Computed values

We ran rev-vdW-DF2 on an ordered monolayer of C6H6O (R-OH → RO* + ½ H2, R = phenyl) on clean TiN(100) surface (molecular coverage 3.74 nm⁻², 1 per periodic cell) (remark: this kind of calculation missed its lab check; such changes were mostly too negative) and found that its change in work function on coating is 0.86 eV.
We ran r²SCAN+rVV10 on rev-vdW-DF2 geometries on an ordered monolayer of the alkyne C14H26 (R-C≡CH → RCC* + ½ H2, R = dodecyl) on bare Pt(111) substrate (molecular coverage 3.75 nm⁻², 1 per periodic cell) (remark: this kind of calculation missed its lab check; such changes were mostly too negative) and found that its change in work function on coating is -2.38 eV.
When an ordered monolayer of the phosphonic acid C11H23O3P (R-PO(OH)2 → RPO3H* + H*, R = undec-10-enyl, H* on a surface anion) on clean AlN(10$\bar{1}$0) surface (molecular coverage 4.32 nm⁻², 2 per periodic cell) is calculated with rev-vdW-DF2 (remark: this kind of calculation missed its lab check; such changes were mostly too negative; protons moved, so the layer isn't quite the equation's product; the molecules pull a cation off the surface, and may etch it), the change in work function on coating (the step in the vacuum level, with no band bending) is -0.99 eV.
We ran r²SCAN+rVV10 on rev-vdW-DF2 geometries on an ordered monolayer of the phosphonic acid C11H25O3P (R-PO(OH)2 → RPO3H* + ½ H2, R = undecyl) on bare Rh(111) substrate (molecular coverage 4.02 nm⁻², 1 per periodic cell) (remark: this kind of calculation missed its lab check; such changes were mostly too negative) and found that its change in work function on coating is -1.24 eV.
When an ordered monolayer of the carboxylic acid C7H5F9O2 (R-COOH → RCOO* + ½ H2, R = 1H,1H,2H,2H-perfluorohexyl) on bare Ir(111) substrate (molecular coverage 2.24 nm⁻², 1 per periodic cell) is calculated with BEEF-vdW on rev-vdW-DF2 geometries (remark: this kind of calculation missed its lab check; such changes were mostly too negative), the change in work function on coating is -0.96 eV.
We ran optB88-vdW on rev-vdW-DF2 geometries on an ordered monolayer of the alcohol C10H5F17O (R-OH → RO* + H*, R = 1H,1H,2H,2H-perfluorodecyl, H* on a surface anion) on unpassivated (110) face of rutile-structured TiO$_{2}$ (molecular coverage 3.49 nm⁻², 2 per periodic cell) (remark: this kind of calculation missed its lab check; sensitive to the slab's thickness; such changes were mostly too negative; protons moved, so the layer isn't quite the equation's product) and found that its change in work function on coating (the step in the vacuum level, with no band bending) is -0.17 eV.
When an ordered monolayer of the amine C10H6F17N (R-NH2 → RNH2*, R = 1H,1H,2H,2H-perfluorodecyl) on bare tetragonal SrTiO3(001), TiO2-ended (molecular coverage 2.2 nm⁻², 2 per periodic cell) is calculated with rev-vdW-DF2 (remark: this kind of calculation missed its lab check; such changes were mostly too negative), the change in work function on coating (the step in the vacuum level, with no band bending) is -0.97 eV.
We ran optB88-vdW on rev-vdW-DF2 geometries on an ordered monolayer of the carboxylic acid C9H18O2 (R-COOH → RCOO* + H*, R = octyl, H* on a surface anion) on clean RuO$_{2}$(110) surface (molecular coverage 5.1 nm⁻², 2 per periodic cell) (remark: this kind of calculation missed its lab check; r2SCAN+rVV10's magnetism here may be an artefact; such changes were mostly too negative; noisy by about 0.05 eV; not every molecule is bonded to the surface; protons moved, so the layer isn't quite the equation's product; without spin, though the layer may be magnetic) and found that its change in work function on coating is -1.27 eV.
We ran r²SCAN+rVV10 on rev-vdW-DF2 geometries on an ordered monolayer of the silanetriol C8H20O3Si (O-H* + R-Si(OH)3 → O-Si(OH)2R* + H2O, R = octyl) on hydroxylated wurtzite ZnO(0001), with 5.6 bridging OH per nm² (molecular coverage 3.7 nm⁻², 2 per periodic cell) (remark: this kind of calculation missed its lab check; the polar slab has an unscreened field; such changes were mostly too negative; the silanes aren't cross-linked; protons moved, so the layer isn't quite the equation's product; includes a rearrangement of the surface) and found that its change in work function on coating (the step in the vacuum level, with no band bending) is 2.33 eV.
When an ordered monolayer of the thiol C8H18S (R-SH → RS* + ½ H2, R = octyl) on bare Ru(10$\bar{1}$0) substrate (molecular coverage 3.49 nm⁻², 2 per periodic cell) is calculated with BEEF-vdW on rev-vdW-DF2 geometries (remark: this kind of calculation missed its lab check; such changes were mostly too negative), the change in work function on coating is -0.76 eV.
When an ordered monolayer of the carboxylic acid C9H18O2 (R-COOH → RCOO* + ½ H2, R = octyl) on adsorbate-free β-phase Mo$_{2}$N(001) (molecular coverage 3.69 nm⁻², 2 per periodic cell) is calculated with r²SCAN+rVV10 on rev-vdW-DF2 geometries (remark: this kind of calculation missed its lab check; r2SCAN+rVV10's magnetism here may be an artefact; such changes were mostly too negative), the change in work function on coating is -0.82 eV.
When an ordered monolayer of the phosphonic acid C6H7O3P (R-PO(OH)2 → RPO3H* + ½ H2, R = phenyl) on bare W(110) substrate (molecular coverage 4.04 nm⁻², 2 per periodic cell) is calculated with optB88-vdW on rev-vdW-DF2 geometries (remark: this kind of calculation missed its lab check; such changes were mostly too negative; noisy by about 0.05 eV; a ring has leant over, and binds through its carbons; a proton has passed between the heads, so the equation gives their average form), the change in work function on coating is -0.48 eV.
We ran optB88-vdW on rev-vdW-DF2 geometries on an ordered monolayer of the thiol C4H10S (R-SH → RS* + ½ H2, R = butyl) on bare CoSi2(111), ending in a Si-Co-Si trilayer (4.1 molecules per nm², 2 per cell) (remark: this kind of calculation missed its lab check; such changes were mostly too negative; noisy by about 0.05 eV) and found that its change in work function on coating is -1.80 eV.
When an ordered monolayer of the thiol C7H8S (R-SH → RS* + H*, R = benzyl, H* on a surface anion) on bare ($\bar{1}$11) surface of the monoclinic polymorph of ZrO$_{2}$ (molecular coverage 2.25 nm⁻², 1 per periodic cell) is calculated with BEEF-vdW on rev-vdW-DF2 geometries (remark: this kind of calculation missed its lab check; such changes were mostly too negative), the change in work function on coating (the step in the vacuum level, with no band bending) is -0.41 eV.
When an ordered monolayer of the phosphonic acid C18H39O3P (R-PO(OH)2 → RPO3H* + ½ H2, R = octadecyl) on clean ZrN(100) surface (molecular coverage 3.82 nm⁻², 2 per periodic cell) is calculated with rev-vdW-DF2 (remark: this kind of calculation missed its lab check; such changes were mostly too negative), the change in work function on coating is 0.24 eV.
We ran r²SCAN+rVV10 on rev-vdW-DF2 geometries on an ordered monolayer of the phosphonic acid C11H25O4P (R-PO(OH)2 → RPO3H* + ½ H2, R = 11-hydroxyundecyl) on bare Ag(111) substrate (molecular coverage 3.97 nm⁻², 2 per periodic cell) (remark: this kind of calculation missed its lab check; such changes were mostly too negative) and found that its change in work function on coating is 0.19 eV.
We ran r²SCAN+rVV10 on rev-vdW-DF2 geometries on an ordered monolayer of the sulfonic acid C4H10O3S (R-SO3H → RSO3* + H*, R = butyl, H* on a surface anion) on uncoated hexagonal La$_{2}$O$_{3}$ (0001) (molecular coverage 4.99 nm⁻², 2 per periodic cell) (remark: this kind of calculation missed its lab check; such changes were mostly too negative; includes a rearrangement of the surface) and found that its change in work function on coating (the step in the vacuum level, with no band bending) is -0.71 eV.
We ran BEEF-vdW on rev-vdW-DF2 geometries on an ordered monolayer of the alkene C8H8 (C-H* + R-CH=CH2 → C-CH2CH2R*, R = phenyl) on fully H-terminated diamond (111), i.e. one H atop each top-layer C (molecular coverage 3.65 nm⁻², 1 per periodic cell) (remark: this kind of calculation missed its lab check; such changes were mostly too negative) and found that its change in work function on coating (the step in the vacuum level, with no band bending) is -0.04 eV.
When an ordered monolayer of the carboxylic acid C9H18O2 (R-COOH → RCOO* + H*, R = octyl, H* on a surface anion) on bare (1$\bar{1}$02) surface of α-Al$_{2}$O$_{3}$ (molecular coverage 2.74 nm⁻², 2 per periodic cell) is calculated with optB88-vdW on rev-vdW-DF2 geometries (remark: this kind of calculation missed its lab check; such changes were mostly too negative), the change in work function on coating (the step in the vacuum level, with no band bending) is -0.99 eV.
We ran BEEF-vdW on rev-vdW-DF2 geometries on an ordered monolayer of the carboxylic acid C9H18O2 (R-COOH → RCOO* + ½ H2, R = octyl) on bare θ-TaN(0001), ending in Ta (4.48 molecules per nm², 1 per cell) (remark: this kind of calculation missed its lab check; such changes were mostly too negative; a carboxylate has bent over, and binds through its carbon too) and found that its change in work function on coating is -2.26 eV.
When an ordered monolayer of the carboxylic acid C13H26O2 (R-COOH → RCOO* + H*, R = dodecyl, H* on a surface anion) on unpassivated (110) face of rutile-structured SnO$_{2}$ (molecular coverage 4.66 nm⁻², 2 per periodic cell) is calculated with rev-vdW-DF2 (remark: this kind of calculation missed its lab check; sensitive to the slab's thickness; such changes were mostly too negative; not every molecule is bonded to the surface; protons moved, so the layer isn't quite the equation's product), the change in work function on coating (the step in the vacuum level, with no band bending) is -2.12 eV.
When an ordered monolayer of the alkyne C14H26 (Ge-H* + R-C≡CH → Ge-CH=CHR*, R = dodecyl) on Ge(111), with one H on each top Ge atom (4.81 molecules per nm², 2 per cell) is calculated with BEEF-vdW on rev-vdW-DF2 geometries (remark: this kind of calculation missed its lab check; such changes were mostly too negative), the change in work function on coating (the step in the vacuum level, with no band bending) is -1.10 eV.
We ran r²SCAN+rVV10 on rev-vdW-DF2 geometries on an ordered monolayer of the carboxylic acid C5H10O2 (R-COOH → RCOO* + ½ H2, R = butyl) on bare Ni(111) (5.5 molecules per nm², 2 per cell) (remark: this kind of calculation missed its lab check; such changes were mostly too negative) and found that its change in work function on coating is -1.39 eV.
When an ordered monolayer of the carboxylic acid C13H23F3O2 (R-COOH → RCOO* + ½ H2, R = 12,12,12-trifluorododecyl) on bare Ta(110) substrate (molecular coverage 3.72 nm⁻², 2 per periodic cell) is calculated with BEEF-vdW on rev-vdW-DF2 geometries (remark: this kind of calculation missed its lab check; such changes were mostly too negative; a carboxylate has bent over, and binds through its carbon too), the change in work function on coating is -0.18 eV.